ZrCuZnSn (space group Pmmm) by DFT-r2SCAN (remark: metallic, and in good metals electrons carry most of the heat) → B/G ratio 1.74, speed of sound (longitudinal) 4.97 km/s, transverse sound velocity 2.84 km/s, average sound speed v_avg 3.15 km/s, Debye temperature 361 K, glass limit of κ_lat 0.88 W m-1 K-1